Mg15Rh3CuHg2 (C2/m) by LDA (remark: doubtful: it includes the strain energy of another functional's geometry) → energy of mixing from Mg5RhCu and Mg5RhHg in the P4/mmm structure 2.085 meV/atom